Calculated properties

Compound	Symmetry	System	Functional	V/N [A^3/atom]
Cs2PbGeI6	Fm-3m, no. 225	(001)-plane biaxial strain: +3%	PET-OMat-S (machine-learned potential)	50.0